First-principles data

| crystal | symmetry | case | theory | remark | result |
|---|---|---|---|---|---|
| ordered Mg₀.₁₂₅Zn₀.₈₇₅Se | F4̄3m, No. 216 | K dopant on a Mg site, ordered alloy | r2SCAN with HSE06 band edges | this method missed its lab check | most positive stable charge state 1 e; lowest stable defect charge state -1 e |
| 1T-hafnium disulfide | P3̄m1, No. 164 | Au interstitial defect | DD-RSH-CAM | a lower state may be missing; a further charge may be stable; this method missed its lab check | most positive stable charge state 3 e; lowest stable defect charge state 0.00 e |
| ordered Ga₀.₂₅Al₀.₇₅P | P4̄3m, No. 215 | Ru dopant on an Al site, ordered alloy | hybrid DFT (HSE06) | - | most positive stable charge state 1 e |
| ordered Hf₀.₅Zr₀.₅O₂ | P1̄, No. 2 | Co dopant on a Hf site, ordered alloy | hybrid DFT (HSE06) | the carriers may be the host's own; a charge may not be stable; a further charge may be stable; this method missed its lab check | most positive stable charge state 3 e |
| ordered Ga₀.₅Al₀.₅Sb | P4̄m2, No. 115 | S dopant on a Sb site, ordered alloy | hybrid DFT (HSE06) | this method missed its lab check | most positive stable charge state 1 e; lowest stable defect charge state 0.00 e |
| CuAu-ordered GaAlAs2 | P-4m2 | K on Ga's site, an ordered alloy | r2SCAN with HSE06 band edges | a further charge may be stable | most positive stable charge state 1 e; lowest stable defect charge state -2 e |
| ordered Mg₀.₅Zn₀.₅Se | P4̄m2, No. 115 | Er dopant on a Mg site, ordered alloy | DD-RSH-CAM | a charge may not be stable; the carriers may be the host's own; a further charge may be stable; this method missed its lab check | most positive stable charge state 1 e |
| wurtzite indium nitride | P6₃mc, No. 186 | K interstitial defect | hybrid DFT (HSE06) | a lower state may be missing; this method missed its lab check | most positive stable charge state 1 e; lowest stable defect charge state 0.00 e |
| alpha-GeTe | R3m | interstitial Al | hybrid DFT (HSE06) | a charge may not be stable; a lower state may be missing; this method missed its lab check | most positive stable charge state 3 e |
| Ga7AlAs8 | F-43m | W on Ga's site, an ordered alloy, on the 4a site with 4 As neighbours at a mean 2.46 Å | hybrid DFT (HSE06) | - | most positive stable charge state 1 e |
| ordered GeSe₀.₇₅S₀.₂₅ | P1̄, No. 2 | P interstitial defect, ordered alloy | r2SCAN+rVV10 with HSE06 band edges | a lower state may be missing; a charge may not be stable; a further charge may be stable | most positive stable charge state 3 e; lowest stable defect charge state -1 e |
| ordered Sc₀.₁₂₅Al₀.₈₇₅N | Cm, No. 8 | Pb dopant on a Sc site, ordered alloy | DD-RSH-CAM | this method missed its lab check | most positive stable charge state 1 e; lowest stable defect charge state -1 e |